With PBEsol+DMFT, we obtain for Pt3Ni2 in C2/m (on the lattice of Rh3Ni2) a largest lasting moment of a d shell in the paramagnet of 0.263 μB, a largest instantaneous moment of a d shell of 1.042 μB and a mass enhancement of the quasiparticles of 1.446.
Calculations on intermetallic Au2TiAl in Fm-3m with PBEsol+DMFT yield a largest lasting moment of a d shell in the paramagnet of 0.222 μB, a largest instantaneous moment of a d shell of 1.645 μB and a mass enhancement of the quasiparticles of 1.213.
Calculations on intermetallic PdMn7 in Fm-3m ((001) in-plane biaxial strain of -2%) with PBEsol+DMFT yield a largest lasting moment of a d shell in the paramagnet of 1.039 μB, a largest instantaneous moment of a d shell of 2.310 μB and a mass enhancement of the quasiparticles of 2.254.
With PBEsol+DMFT, we obtain for Ti6GaSi (titanium gallium silicide) in Pm-3 a largest lasting moment of a d shell in the paramagnet of 0.252 μB, a largest instantaneous moment of a d shell of 1.663 μB and a mass enhancement of the quasiparticles of 1.271.